Simulation summary

In2S3 [R-3c], (10-10) surface, 3.8 Å film by r2SCAN+D4 -> ionization potential 6.63 eV
Hf4Bi2AsP [P-3m1], neutral P interstitial, 32-atom cell by DFT (r2SCAN) -> density of states within about 0.4 eV of the Fermi level 0.330 states/eV per atom